Relaxed structures from a DFT study of an adlayer of HfCp on Si-terminated HfSi(210) (axes b < c < a)

They can include metastable forms and reference structures, such as a clean host or a free molecule. Learned potentials proposed many of the starting structures, and made any amorphous part.

A slab (C5H5Hf49Si48), relaxed in rev-vdW-DF2 with the first 40 atoms held:
107
Lattice="14.6273 0 0 -0.3528 14.6231 0 0 0 25" pbc="T T F"
Si 0.354 1.42 6
Si 6.852 2.216 6
Si 11.236 5.076 6
Si 3.107 5.872 6
Si 7.491 8.732 6
Si 13.99 9.527 6
Si 3.746 12.387 6
Si 10.244 13.183 6
Hf 12.425 0.544 6.156
Hf 2.293 3.295 6.156
Hf 8.68 4.2 6.156
Hf 13.176 6.951 6.156
Hf 4.935 7.856 6.156
Hf 9.431 10.607 6.156
Hf 1.19 11.512 6.156
Hf 5.686 14.262 6.156
Hf 9.094 0.878 6.669
Hf 13.59 3.629 6.669
Hf 5.349 4.534 6.669
Hf 9.845 7.285 6.669
Hf 1.604 8.19 6.669
Hf 6.1 10.94 6.669
Hf 12.486 11.846 6.669
Hf 2.355 14.596 6.669
Si 4.535 1.957 6.825
Si 11.034 2.753 6.825
Si 0.79 5.613 6.825
Si 7.289 6.409 6.825
Si 11.673 9.269 6.825
Si 3.543 10.065 6.825
Si 7.928 12.925 6.825
Si -0.201 13.721 6.825
Si 4.901 0.217 8.543
Si 9.285 3.077 8.543
Si 1.156 3.873 8.543
Si 5.54 6.732 8.543
Si 12.038 7.528 8.543
Si 1.795 10.388 8.543
Si 8.293 11.184 8.543
Si 12.677 14.044 8.543
Hf 6.703 2.244 8.706
Hf 10.118 13.16 8.749
Hf 0.347 1.286 8.758
Hf 11.224 4.936 8.767
Hf 2.978 5.859 8.77
Hf 7.488 8.594 8.757
Hf 13.854 9.516 8.762
Hf 3.746 12.252 8.769
Hf 3.393 2.559 9.233
Hf 14.272 6.208 9.247
Hf 4.166 8.929 9.248
Hf 10.531 9.866 9.245
Hf 0.427 12.593 9.245
Hf 6.785 13.492 9.23
Si 9.086 0.779 9.3
Hf 11.678 1.634 9.256
Hf 7.907 5.287 9.252
Si 2.272 14.558 9.348
Si 13.509 3.591 9.357
Si 5.315 4.452 9.402
Si 9.761 7.245 9.35
Si 1.565 8.104 9.355
Si 6.015 10.89 9.361
Si 12.452 11.761 9.356
Si 7.338 1.032 10.961
Hf 4.808 0.223 11.215
Hf 9.238 2.942 11.225
Hf 1.07 3.88 11.185
Hf 5.536 6.657 11.197
Hf 11.941 7.528 11.19
Hf 1.795 10.295 11.189
Hf 8.197 11.191 11.199
Hf 12.683 13.964 11.194
Si 13.83 1.927 11.362
Si 3.649 4.736 11.383
Si 10.074 5.563 11.369
Si -0.116 8.388 11.371
Si 6.34 9.234 11.365
Si 10.766 12.052 11.361
Si 2.598 12.884 11.359
Hf 1.487 0.59 11.618
Hf 12.373 4.245 11.632
Hf 2.253 6.994 11.633
Hf 8.631 7.908 11.622
Hf 13.136 10.647 11.63
Hf 4.889 11.56 11.633
Hf 9.362 14.332 11.619
Hf 6.051 3.262 11.714
Si 3.379 2.411 12.022
Si 7.749 5.334 12.042
Si 11.499 1.643 12.094
Si 14.293 6.06 12.06
Si 4.014 8.96 12.064
Si 10.548 9.721 12.054
Si 0.269 12.61 12.055
Si 6.815 13.409 12.158
Hf 7.667 1.222 13.473
H 5.522 3.61 14.103
C 6.128 2.8 14.548
H 4.683 1.084 14.606
C 5.636 1.506 14.918
H 8.011 3.87 15.128
C 7.389 2.981 15.203
C 6.611 0.877 15.724
C 7.695 1.792 15.905
H 6.191 14.497 16.141
H 8.597 1.605 16.484

A slab (C5H5Hf49Si48), relaxed in rev-vdW-DF2 with the first 40 atoms held:
107
Lattice="14.6273 0 0 -0.3528 14.6231 0 0 0 25" pbc="T T F"
Si 0.354 1.42 6
Si 6.852 2.216 6
Si 11.236 5.076 6
Si 3.107 5.872 6
Si 7.491 8.732 6
Si 13.99 9.527 6
Si 3.746 12.387 6
Si 10.244 13.183 6
Hf 12.425 0.544 6.156
Hf 2.293 3.295 6.156
Hf 8.68 4.2 6.156
Hf 13.176 6.951 6.156
Hf 4.935 7.856 6.156
Hf 9.431 10.607 6.156
Hf 1.19 11.512 6.156
Hf 5.686 14.262 6.156
Hf 9.094 0.878 6.669
Hf 13.59 3.629 6.669
Hf 5.349 4.534 6.669
Hf 9.845 7.285 6.669
Hf 1.604 8.19 6.669
Hf 6.1 10.94 6.669
Hf 12.486 11.846 6.669
Hf 2.355 14.596 6.669
Si 4.535 1.957 6.825
Si 11.034 2.753 6.825
Si 0.79 5.613 6.825
Si 7.289 6.409 6.825
Si 11.673 9.269 6.825
Si 3.543 10.065 6.825
Si 7.928 12.925 6.825
Si -0.201 13.721 6.825
Si 4.901 0.217 8.543
Si 9.285 3.077 8.543
Si 1.156 3.873 8.543
Si 5.54 6.732 8.543
Si 12.038 7.528 8.543
Si 1.795 10.388 8.543
Si 8.293 11.184 8.543
Si 12.677 14.044 8.543
Hf 13.863 9.504 8.749
Hf 10.095 13.212 8.706
Hf 0.342 1.28 8.767
Hf 6.723 2.203 8.77
Hf 11.233 4.939 8.757
Hf 2.971 5.86 8.762
Hf 7.491 8.597 8.77
Hf 3.74 12.254 8.758
Hf 3.39 2.553 9.247
Hf 7.911 5.274 9.248
Hf 14.276 6.21 9.245
Hf 4.172 8.938 9.245
Hf 10.53 9.837 9.23
Hf 6.786 13.526 9.234
Hf 11.653 1.631 9.251
Si 13.506 3.59 9.35
Si 6.017 10.902 9.348
Si 12.478 11.746 9.3
Hf 0.443 12.601 9.256
Si 9.06 0.797 9.402
Si 5.31 4.448 9.355
Si 9.76 7.235 9.361
Si 1.57 8.106 9.356
Si 2.275 14.559 9.357
Si 10.731 11.999 10.962
Hf 4.815 0.225 11.185
Hf 9.281 3.003 11.196
Hf 1.06 3.873 11.19
Hf 5.54 6.64 11.189
Hf 11.942 7.536 11.199
Hf 1.802 10.309 11.194
Hf 8.201 11.191 11.216
Hf 12.631 13.91 11.225
Si 7.395 1.081 11.383
Si 13.819 1.908 11.369
Si 3.63 4.733 11.371
Si 10.085 5.579 11.365
Si -0.116 8.397 11.361
Si 6.343 9.229 11.359
Si 2.596 12.895 11.362
Hf 1.491 0.59 11.632
Hf 5.998 3.339 11.633
Hf 12.377 4.253 11.622
Hf 2.254 6.992 11.63
Hf 8.635 7.906 11.633
Hf 13.108 10.678 11.619
Hf 4.88 11.558 11.618
Hf 9.444 14.231 11.714
Si 11.495 1.68 12.039
Si 6.773 13.378 12.024
Si 3.411 2.404 12.06
Si 7.76 5.306 12.064
Si 14.294 6.066 12.054
Si 4.014 8.955 12.055
Si 0.266 12.612 12.094
Si 10.561 9.755 12.16
Hf 11.063 12.195 13.473
H 8.934 14.604 14.097
C 9.543 13.797 14.542
H 8.093 12.088 14.643
C 9.051 12.511 14.938
H 11.789 0.247 15.085
C 10.813 13.984 15.18
C 10.033 11.89 15.742
C 11.123 12.805 15.895
H 9.968 10.895 16.175
H 12.031 12.623 16.466

A slab (C5H5Hf49Si48), relaxed in rev-vdW-DF2 with the first 40 atoms held:
107
Lattice="14.6273 0 0 -0.3528 14.6231 0 0 0 25" pbc="T T F"
Si 0.354 1.42 6
Si 6.852 2.216 6
Si 11.236 5.076 6
Si 3.107 5.872 6
Si 7.491 8.732 6
Si 13.99 9.527 6
Si 3.746 12.387 6
Si 10.244 13.183 6
Hf 12.425 0.544 6.156
Hf 2.293 3.295 6.156
Hf 8.68 4.2 6.156
Hf 13.176 6.951 6.156
Hf 4.935 7.856 6.156
Hf 9.431 10.607 6.156
Hf 1.19 11.512 6.156
Hf 5.686 14.262 6.156
Hf 9.094 0.878 6.669
Hf 13.59 3.629 6.669
Hf 5.349 4.534 6.669
Hf 9.845 7.285 6.669
Hf 1.604 8.19 6.669
Hf 6.1 10.94 6.669
Hf 12.486 11.846 6.669
Hf 2.355 14.596 6.669
Si 4.535 1.957 6.825
Si 11.034 2.753 6.825
Si 0.79 5.613 6.825
Si 7.289 6.409 6.825
Si 11.673 9.269 6.825
Si 3.543 10.065 6.825
Si 7.928 12.925 6.825
Si -0.201 13.721 6.825
Si 4.901 0.217 8.543
Si 9.285 3.077 8.543
Si 1.156 3.873 8.543
Si 5.54 6.732 8.543
Si 12.038 7.528 8.543
Si 1.795 10.388 8.543
Si 8.293 11.184 8.543
Si 12.677 14.044 8.543
Hf 2.981 5.848 8.749
Hf 13.84 9.556 8.706
Hf 0.35 1.283 8.757
Hf 6.716 2.204 8.762
Hf 11.236 4.941 8.769
Hf 7.484 8.598 8.758
Hf 3.734 12.247 8.767
Hf 10.115 13.171 8.77
Hf 11.656 1.618 9.249
Hf 3.394 2.554 9.245
Hf 7.917 5.282 9.245
Hf 14.275 6.181 9.23
Hf 10.531 9.87 9.233
Hf 6.782 13.52 9.247
Si 9.762 7.246 9.348
Si 1.596 8.09 9.3
Hf 4.188 8.946 9.256
Hf 0.417 12.599 9.251
Si 9.055 0.792 9.355
Si 13.505 3.579 9.361
Si 5.315 4.45 9.356
Si 6.019 10.903 9.357
Si 12.452 11.764 9.402
Si 2.271 14.557 9.35
Si -0.152 8.343 10.961
Hf 4.804 0.216 11.19
Hf 9.285 2.983 11.189
Hf 1.059 3.879 11.199
Hf 5.546 6.652 11.194
Hf 11.945 7.535 11.215
Hf 1.749 10.254 11.225
Hf 8.207 11.192 11.185
Hf 12.673 13.969 11.197
Si 7.374 1.077 11.371
Si 13.83 1.922 11.365
Si 3.629 4.74 11.361
Si 10.088 5.573 11.359
Si 6.34 9.239 11.362
Si 10.787 12.047 11.383
Si 2.584 12.875 11.369
Hf 1.494 0.597 11.622
Hf 5.998 3.335 11.63
Hf 12.38 4.249 11.633
Hf 2.225 7.021 11.619
Hf 8.624 7.901 11.618
Hf 4.883 11.557 11.632
Hf 9.39 14.306 11.633
Hf 13.188 10.574 11.714
Si 10.517 9.722 12.022
Si 0.259 12.646 12.04
Si 11.504 1.649 12.064
Si 3.411 2.41 12.054
Si 7.759 5.298 12.055
Si 4.009 8.955 12.094
Si 6.803 13.371 12.06
Si 14.305 6.099 12.159
Hf 0.178 8.537 13.472
H 12.656 10.927 14.095
C 13.267 10.121 14.541
H 11.827 8.402 14.617
C 12.779 8.828 14.923
H 0.522 11.2 15.106
C -0.098 10.31 15.19
C 13.759 8.208 15.73
C 0.214 9.127 15.899
H 13.696 7.208 16.154
H 1.119 8.947 16.476

A slab (C5H5Hf49Si48), relaxed in rev-vdW-DF2 with the first 40 atoms held:
107
Lattice="14.6273 0 0 -0.3528 14.6231 0 0 0 25" pbc="T T F"
Si 0.354 1.42 6
Si 6.852 2.216 6
Si 11.236 5.076 6
Si 3.107 5.872 6
Si 7.491 8.732 6
Si 13.99 9.527 6
Si 3.746 12.387 6
Si 10.244 13.183 6
Hf 12.425 0.544 6.156
Hf 2.293 3.295 6.156
Hf 8.68 4.2 6.156
Hf 13.176 6.951 6.156
Hf 4.935 7.856 6.156
Hf 9.431 10.607 6.156
Hf 1.19 11.512 6.156
Hf 5.686 14.262 6.156
Hf 9.094 0.878 6.669
Hf 13.59 3.629 6.669
Hf 5.349 4.534 6.669
Hf 9.845 7.285 6.669
Hf 1.604 8.19 6.669
Hf 6.1 10.94 6.669
Hf 12.486 11.846 6.669
Hf 2.355 14.596 6.669
Si 4.535 1.957 6.825
Si 11.034 2.753 6.825
Si 0.79 5.613 6.825
Si 7.289 6.409 6.825
Si 11.673 9.269 6.825
Si 3.543 10.065 6.825
Si 7.928 12.925 6.825
Si -0.201 13.721 6.825
Si 4.901 0.217 8.543
Si 9.285 3.077 8.543
Si 1.156 3.873 8.543
Si 5.54 6.732 8.543
Si 12.038 7.528 8.543
Si 1.795 10.388 8.543
Si 8.293 11.184 8.543
Si 12.677 14.044 8.543
Hf 13.863 9.504 8.749
Hf 10.095 13.212 8.706
Hf 0.342 1.28 8.767
Hf 6.723 2.203 8.77
Hf 11.233 4.939 8.757
Hf 2.971 5.86 8.762
Hf 7.491 8.597 8.769
Hf 3.739 12.254 8.758
Hf 3.389 2.552 9.247
Hf 7.91 5.273 9.249
Hf 14.276 6.21 9.245
Hf 4.172 8.937 9.245
Hf 10.53 9.836 9.23
Hf 6.785 13.526 9.233
Hf 11.652 1.631 9.252
Si 6.017 10.902 9.348
Si 12.478 11.746 9.3
Hf 0.442 12.601 9.256
Si 9.06 0.796 9.402
Si 13.506 3.589 9.35
Si 5.31 4.448 9.355
Si 9.76 7.234 9.361
Si 1.569 8.105 9.356
Si 2.274 14.559 9.357
Si 10.73 11.999 10.96
Hf 4.815 0.225 11.185
Hf 9.281 3.001 11.197
Hf 1.059 3.872 11.19
Hf 5.54 6.639 11.189
Hf 11.941 7.534 11.199
Hf 1.801 10.308 11.194
Hf 8.2 11.19 11.216
Hf 12.63 13.909 11.226
Si 7.394 1.081 11.383
Si 13.819 1.907 11.369
Si 3.629 4.732 11.371
Si 10.085 5.578 11.365
Si -0.116 8.396 11.361
Si 6.343 9.229 11.359
Si 2.595 12.895 11.362
Hf 1.49 0.589 11.632
Hf 5.997 3.338 11.633
Hf 12.376 4.252 11.622
Hf 2.253 6.991 11.63
Hf 8.634 7.904 11.633
Hf 13.107 10.677 11.619
Hf 4.879 11.557 11.618
Hf 9.443 14.23 11.715
Si 11.495 1.678 12.043
Si 6.771 13.379 12.021
Si 3.41 2.404 12.06
Si 7.759 5.304 12.064
Si 14.293 6.066 12.054
Si 4.014 8.954 12.055
Si 0.264 12.611 12.094
Si 10.559 9.753 12.157
Hf 11.055 12.186 13.473
H 8.942 14.598 14.112
H 8.057 12.08 14.584
C 9.53 13.773 14.554
C 9.014 12.483 14.907
H 11.779 0.182 15.159
C 10.789 13.926 15.219
C 9.973 11.829 15.712
C 11.07 12.724 15.911
H 9.888 10.822 16.115
H 11.964 12.517 16.495

A slab (C5H5Hf49Si48), relaxed in rev-vdW-DF2 with the first 40 atoms held:
107
Lattice="14.6273 0 0 -0.3528 14.6231 0 0 0 25" pbc="T T F"
Si 0.354 1.42 6
Si 6.852 2.216 6
Si 11.236 5.076 6
Si 3.107 5.872 6
Si 7.491 8.732 6
Si 13.99 9.527 6
Si 3.746 12.387 6
Si 10.244 13.183 6
Hf 12.425 0.544 6.156
Hf 2.293 3.295 6.156
Hf 8.68 4.2 6.156
Hf 13.176 6.951 6.156
Hf 4.935 7.856 6.156
Hf 9.431 10.607 6.156
Hf 1.19 11.512 6.156
Hf 5.686 14.262 6.156
Hf 9.094 0.878 6.669
Hf 13.59 3.629 6.669
Hf 5.349 4.534 6.669
Hf 9.845 7.285 6.669
Hf 1.604 8.19 6.669
Hf 6.1 10.94 6.669
Hf 12.486 11.846 6.669
Hf 2.355 14.596 6.669
Si 4.535 1.957 6.825
Si 11.034 2.753 6.825
Si 0.79 5.613 6.825
Si 7.289 6.409 6.825
Si 11.673 9.269 6.825
Si 3.543 10.065 6.825
Si 7.928 12.925 6.825
Si -0.201 13.721 6.825
Si 4.901 0.217 8.543
Si 9.285 3.077 8.543
Si 1.156 3.873 8.543
Si 5.54 6.732 8.543
Si 12.038 7.528 8.543
Si 1.795 10.388 8.543
Si 8.293 11.184 8.543
Si 12.677 14.044 8.543
Hf 2.981 5.848 8.749
Hf 13.84 9.556 8.706
Hf 0.35 1.283 8.757
Hf 6.716 2.204 8.762
Hf 11.236 4.941 8.769
Hf 7.484 8.598 8.758
Hf 3.734 12.247 8.767
Hf 10.115 13.171 8.77
Hf 11.655 1.618 9.249
Hf 3.394 2.554 9.245
Hf 7.917 5.282 9.245
Hf 14.275 6.181 9.23
Hf 10.53 9.87 9.233
Hf 6.782 13.52 9.247
Si 9.762 7.246 9.348
Si 1.596 8.09 9.3
Hf 4.187 8.945 9.256
Hf 0.417 12.598 9.252
Si 9.055 0.792 9.355
Si 13.505 3.579 9.361
Si 5.314 4.45 9.356
Si 6.019 10.903 9.357
Si 12.452 11.763 9.402
Si 2.27 14.557 9.35
Si -0.152 8.343 10.96
Hf 4.804 0.216 11.19
Hf 9.284 2.983 11.189
Hf 1.059 3.879 11.199
Hf 5.546 6.652 11.194
Hf 11.945 7.534 11.215
Hf 1.748 10.253 11.226
Hf 8.207 11.192 11.185
Hf 12.673 13.969 11.197
Si 7.374 1.076 11.371
Si 13.83 1.922 11.365
Si 3.628 4.74 11.361
Si 10.088 5.573 11.359
Si 6.34 9.239 11.362
Si 10.786 12.048 11.383
Si 2.583 12.874 11.369
Hf 1.494 0.596 11.622
Hf 5.998 3.335 11.63
Hf 12.379 4.248 11.633
Hf 2.224 7.021 11.619
Hf 8.624 7.901 11.618
Hf 4.882 11.557 11.632
Hf 9.39 14.305 11.633
Hf 13.188 10.574 11.715
Si 10.516 9.723 12.021
Si 0.259 12.645 12.043
Si 11.504 1.649 12.064
Si 3.41 2.41 12.054
Si 7.758 5.298 12.055
Si 4.009 8.955 12.094
Si 6.803 13.371 12.06
Si 14.304 6.097 12.157
Hf 0.172 8.531 13.473
H 12.666 10.925 14.11
H 11.802 8.4 14.577
C 13.26 10.105 14.553
C 12.755 8.81 14.903
C -0.111 10.269 15.22
H 0.518 11.154 15.162
C 13.718 8.164 15.709
C 0.179 9.069 15.911
H 13.64 7.157 16.111
H 1.074 8.868 16.497

A slab (C15H15Hf51Si48), relaxed in rev-vdW-DF2 with the first 40 atoms held:
129
Lattice="14.6273 0 0 -0.3528 14.6231 0 0 0 25" pbc="T T F"
Si 0.354 1.42 6
Si 6.852 2.216 6
Si 11.236 5.076 6
Si 3.107 5.872 6
Si 7.491 8.732 6
Si 13.99 9.527 6
Si 3.746 12.387 6
Si 10.244 13.183 6
Hf 12.425 0.544 6.156
Hf 2.293 3.295 6.156
Hf 8.68 4.2 6.156
Hf 13.176 6.951 6.156
Hf 4.935 7.856 6.156
Hf 9.431 10.607 6.156
Hf 1.19 11.512 6.156
Hf 5.686 14.262 6.156
Hf 9.094 0.878 6.669
Hf 13.59 3.629 6.669
Hf 5.349 4.534 6.669
Hf 9.845 7.285 6.669
Hf 1.604 8.19 6.669
Hf 6.1 10.94 6.669
Hf 12.486 11.846 6.669
Hf 2.355 14.596 6.669
Si 4.535 1.957 6.825
Si 11.034 2.753 6.825
Si 0.79 5.613 6.825
Si 7.289 6.409 6.825
Si 11.673 9.269 6.825
Si 3.543 10.065 6.825
Si 7.928 12.925 6.825
Si -0.201 13.721 6.825
Si 4.901 0.217 8.543
Si 9.285 3.077 8.543
Si 1.156 3.873 8.543
Si 5.54 6.732 8.543
Si 12.038 7.528 8.543
Si 1.795 10.388 8.543
Si 8.293 11.184 8.543
Si 12.677 14.044 8.543
Hf 6.717 2.214 8.745
Hf 7.511 8.594 8.744
Hf 3.73 12.259 8.745
Hf 0.343 1.284 8.757
Hf 11.233 4.941 8.762
Hf 2.971 5.87 8.768
Hf 13.862 9.514 8.755
Hf 10.103 13.159 8.798
Hf 3.387 2.561 9.245
Hf 7.919 5.28 9.222
Hf 14.277 6.208 9.245
Hf 0.427 12.595 9.245
Hf 6.777 13.544 9.206
Hf 11.658 1.621 9.252
Si 5.31 4.45 9.339
Hf 4.159 8.943 9.263
Hf 10.542 9.86 9.265
Si 12.464 11.755 9.339
Si 2.266 14.566 9.345
Si 9.072 0.788 9.38
Si 13.506 3.587 9.354
Si 9.772 7.243 9.39
Si 1.571 8.104 9.364
Si 6.002 10.925 9.351
Hf 4.785 0.298 11.15
Si 6.325 9.193 11.122
Hf 9.315 3.008 11.186
Hf 1.062 3.867 11.188
Hf 5.559 6.625 11.192
Hf 12.006 7.475 11.178
Hf 1.831 10.296 11.2
Hf 12.68 13.937 11.178
Si 7.399 1.167 11.305
Hf 8.155 11.186 11.262
Si 10.786 11.992 11.343
Si 2.604 12.909 11.307
Si 13.821 1.907 11.363
Si 3.626 4.748 11.361
Si 10.103 5.586 11.36
Si -0.085 8.386 11.36
Hf 1.486 0.602 11.619
Hf 5.981 3.356 11.617
Hf 12.379 4.232 11.633
Hf 2.267 6.997 11.638
Hf 13.182 10.653 11.607
Hf 8.614 7.957 11.707
Hf 4.891 11.568 11.712
Hf 9.355 14.22 11.711
Si 6.714 13.518 11.859
Si 7.787 5.253 11.982
Si 11.49 1.617 12.06
Si 3.39 2.428 12.07
Si 14.311 6.045 12.067
Si 10.709 9.623 12.067
Si 0.293 12.62 12.067
Si 4.085 8.939 12.19
H 3.623 11.722 13.594
H 9.06 7.175 13.798
Hf 6.642 9.484 13.773
Hf 9.48 11.112 13.925
Hf 6.812 12.378 14.147
H 10.002 14.406 14.146
H 6.529 6.332 14.318
C 8.265 7.755 14.319
C 4.463 12.04 14.262
H 12.171 12.827 14.408
H 4.158 14.268 14.361
C 7.008 7.208 14.748
C 10.042 13.45 14.687
C 4.574 13.365 14.807
C 11.213 12.681 14.904
C 8.555 8.885 15.175
C 5.148 11.12 15.174
H 9.589 9.263 15.317
H 4.842 10.055 15.251
C 8.99 12.918 15.514
C 6.528 7.988 15.824
H 8.091 13.501 15.794
C 10.919 11.692 15.885
C 5.316 13.293 16.004
C 7.48 8.999 16.108
H 5.583 7.835 16.344
H 11.624 10.964 16.282
C 5.658 11.935 16.258
C 9.568 11.858 16.291
H 5.578 14.143 16.632
H 7.396 9.747 16.891
H 9.05 11.273 17.047
H 6.208 11.579 17.126

A slab (C15H15Hf51Si48), relaxed in rev-vdW-DF2 with the first 40 atoms held:
129
Lattice="14.6273 0 0 -0.3528 14.6231 0 0 0 25" pbc="T T F"
Si 0.354 1.42 6
Si 6.852 2.216 6
Si 11.236 5.076 6
Si 3.107 5.872 6
Si 7.491 8.732 6
Si 13.99 9.527 6
Si 3.746 12.387 6
Si 10.244 13.183 6
Hf 12.425 0.544 6.156
Hf 2.293 3.295 6.156
Hf 8.68 4.2 6.156
Hf 13.176 6.951 6.156
Hf 4.935 7.856 6.156
Hf 9.431 10.607 6.156
Hf 1.19 11.512 6.156
Hf 5.686 14.262 6.156
Hf 9.094 0.878 6.669
Hf 13.59 3.629 6.669
Hf 5.349 4.534 6.669
Hf 9.845 7.285 6.669
Hf 1.604 8.19 6.669
Hf 6.1 10.94 6.669
Hf 12.486 11.846 6.669
Hf 2.355 14.596 6.669
Si 4.535 1.957 6.825
Si 11.034 2.753 6.825
Si 0.79 5.613 6.825
Si 7.289 6.409 6.825
Si 11.673 9.269 6.825
Si 3.543 10.065 6.825
Si 7.928 12.925 6.825
Si -0.201 13.721 6.825
Si 4.901 0.217 8.543
Si 9.285 3.077 8.543
Si 1.156 3.873 8.543
Si 5.54 6.732 8.543
Si 12.038 7.528 8.543
Si 1.795 10.388 8.543
Si 8.293 11.184 8.543
Si 12.677 14.044 8.543
Hf 6.719 2.211 8.746
Hf 7.509 8.586 8.735
Hf 10.098 13.19 8.711
Hf 0.336 1.283 8.767
Hf 11.234 4.94 8.759
Hf 2.968 5.871 8.772
Hf 13.862 9.512 8.757
Hf 3.73 12.257 8.753
Hf 3.386 2.559 9.247
Hf 7.915 5.271 9.211
Hf 14.273 6.213 9.25
Hf 10.542 9.835 9.231
Hf 6.783 13.541 9.221
Hf 11.661 1.627 9.251
Si 5.305 4.45 9.34
Hf 4.162 8.946 9.266
Si 12.482 11.739 9.325
Hf 0.434 12.597 9.257
Si 2.264 14.566 9.347
Si 9.074 0.791 9.378
Si 13.507 3.591 9.353
Si 9.762 7.234 9.381
Si 1.567 8.11 9.368
Si 6.01 10.929 9.359
Si 10.742 11.98 11.008
Hf 4.785 0.294 11.149
Si 6.34 9.182 11.096
Hf 9.311 3.011 11.178
Hf 1.048 3.871 11.194
Hf 5.547 6.626 11.201
Hf 11.966 7.523 11.19
Hf 1.826 10.302 11.205
Hf 12.624 13.911 11.237
Si 7.392 1.168 11.311
Hf 8.179 11.164 11.326
Si 2.619 12.901 11.341
Si 13.81 1.897 11.372
Si 3.61 4.752 11.369
Si 10.104 5.583 11.356
Si -0.108 8.413 11.371
Hf 1.486 0.594 11.624
Hf 5.963 3.35 11.618
Hf 12.383 4.242 11.631
Hf 2.254 7.008 11.645
Hf 13.116 10.675 11.649
Hf 8.593 7.907 11.692
Hf 4.94 11.584 11.733
Hf 9.381 14.233 11.673
Si 6.743 13.532 11.905
Si 7.779 5.233 11.958
Si 11.487 1.643 12.056
Si 3.381 2.426 12.071
Si 14.298 6.07 12.066
Si 10.601 9.696 12.087
Si 0.291 12.613 12.076
Si 4.072 8.962 12.196
Hf 10.352 12.007 13.564
Hf 6.512 9.36 13.731
H 3.875 11.834 13.684
H 8.885 7.043 13.769
Hf 7.19 12.287 14.132
H 6.323 6.26 14.211
C 8.11 7.636 14.304
C 4.799 12.109 14.258
H 4.625 14.358 14.303
C 6.811 7.117 14.669
C 5.003 13.445 14.762
H 11.433 0.08 15.069
C 8.427 8.674 15.238
H 9.358 9.232 15.237
C 5.452 11.176 15.189
H 5.039 10.154 15.356
C 10.795 13.697 15.366
H 12.755 12.631 15.497
C 11.671 12.604 15.582
C 9.46 13.246 15.586
H 8.58 13.902 15.626
C 6.325 7.882 15.752
C 10.887 11.46 15.924
C 5.752 13.367 15.946
C 9.521 11.867 15.954
C 7.332 8.835 16.104
H 11.268 10.476 16.185
C 6.035 12.003 16.234
H 5.369 7.744 16.254
H 8.686 11.254 16.288
H 6.074 14.22 16.542
H 7.255 9.555 16.915
H 6.551 11.648 17.123

A slab (C15H15Hf51Si48), relaxed in rev-vdW-DF2 with the first 40 atoms held:
129
Lattice="14.6273 0 0 -0.3528 14.6231 0 0 0 25" pbc="T T F"
Si 0.354 1.42 6
Si 6.852 2.216 6
Si 11.236 5.076 6
Si 3.107 5.872 6
Si 7.491 8.732 6
Si 13.99 9.527 6
Si 3.746 12.387 6
Si 10.244 13.183 6
Hf 12.425 0.544 6.156
Hf 2.293 3.295 6.156
Hf 8.68 4.2 6.156
Hf 13.176 6.951 6.156
Hf 4.935 7.856 6.156
Hf 9.431 10.607 6.156
Hf 1.19 11.512 6.156
Hf 5.686 14.262 6.156
Hf 9.094 0.878 6.669
Hf 13.59 3.629 6.669
Hf 5.349 4.534 6.669
Hf 9.845 7.285 6.669
Hf 1.604 8.19 6.669
Hf 6.1 10.94 6.669
Hf 12.486 11.846 6.669
Hf 2.355 14.596 6.669
Si 4.535 1.957 6.825
Si 11.034 2.753 6.825
Si 0.79 5.613 6.825
Si 7.289 6.409 6.825
Si 11.673 9.269 6.825
Si 3.543 10.065 6.825
Si 7.928 12.925 6.825
Si -0.201 13.721 6.825
Si 4.901 0.217 8.543
Si 9.285 3.077 8.543
Si 1.156 3.873 8.543
Si 5.54 6.732 8.543
Si 12.038 7.528 8.543
Si 1.795 10.388 8.543
Si 8.293 11.184 8.543
Si 12.677 14.044 8.543
Hf 7.511 8.586 8.733
Hf 3.733 12.257 8.748
Hf 10.095 13.184 8.745
Hf 0.344 1.285 8.758
Hf 6.719 2.209 8.752
Hf 11.233 4.942 8.758
Hf 2.968 5.871 8.769
Hf 13.858 9.519 8.762
Hf 11.657 1.62 9.245
Hf 3.386 2.56 9.246
Hf 7.915 5.271 9.216
Hf 14.272 6.213 9.246
Hf 10.539 9.842 9.238
Hf 0.432 12.6 9.247
Hf 6.787 13.543 9.223
Si 13.507 3.591 9.348
Si 5.307 4.449 9.34
Hf 4.157 8.944 9.26
Si 12.47 11.746 9.342
Si 2.268 14.564 9.348
Si 9.069 0.794 9.401
Si 9.763 7.235 9.38
Si 1.565 8.109 9.364
Si 6.01 10.925 9.355
Si 6.329 9.179 11.088
Si 10.744 12.015 11.086
Hf 4.793 0.294 11.153
Hf 9.311 3.015 11.184
Hf 1.055 3.878 11.189
Hf 5.553 6.622 11.2
Hf 11.968 7.515 11.186
Hf 1.819 10.299 11.201
Hf 12.662 13.939 11.201
Si 7.403 1.163 11.331
Si 13.824 1.916 11.347
Hf 8.149 11.157 11.309
Si 2.607 12.904 11.316
Si 3.617 4.749 11.364
Si 10.101 5.587 11.358
Si -0.108 8.41 11.366
Hf 1.483 0.599 11.619
Hf 5.969 3.347 11.616
Hf 12.383 4.248 11.624
Hf 2.249 7 11.639
Hf 8.579 7.903 11.683
Hf 13.12 10.666 11.65
Hf 4.906 11.567 11.714
Hf 9.397 14.228 11.774
Si 6.731 13.512 11.905
Si 11.514 1.666 12.026
Si 7.78 5.236 11.972
Si 3.383 2.425 12.07
Si 14.297 6.068 12.066
Si 10.594 9.684 12.058
Si 0.287 12.614 12.068
Si 4.067 8.944 12.177
H 3.718 11.692 13.615
Hf 6.511 9.323 13.726
Hf 10.13 11.813 13.666
H 9.012 7.14 13.793
H 9.976 0.376 13.996
Hf 6.971 12.25 14.14
C 4.6 11.99 14.241
H 6.503 6.24 14.311
C 8.218 7.705 14.33
H 4.345 14.225 14.329
C 9.927 13.994 14.369
H 12.182 14.16 14.403
C 6.953 7.134 14.736
C 4.748 13.317 14.775
C 11.282 13.692 14.796
C 8.494 8.787 15.229
H 9.41 9.377 15.233
C 5.273 11.057 15.159
C 9.025 13.154 15.2
H 4.896 10.019 15.292
H 8.06 13.602 15.547
C 6.442 7.911 15.798
C 11.233 12.699 15.795
C 5.487 13.238 15.97
C 7.402 8.927 16.101
C 9.887 12.36 16.068
C 5.809 11.88 16.233
H 12.104 12.227 16.247
H 5.5 7.743 16.316
H 5.767 14.088 16.59
H 9.55 11.643 16.815
H 7.312 9.672 16.886
H 6.342 11.528 17.113
